DFT results

GaN, Ir at an interstitial site, charge 0, spin 1/2, about Cs symmetry, nucleus: Ga with 2 N at 1.85 to 1.88 Å and 1 Ir at 2.21 Å, 2.21 Å from the atom with the most spin | HSE06 (remark: the isotropic part lacks core polarization) | principal ⁶⁹Ga hyperfine value (smallest in size) -40.3 MHz | principal ⁶⁹Ga hyperfine value (middle in size) -42.6 MHz | principal ⁶⁹Ga hyperfine value (largest in size) -44.9 MHz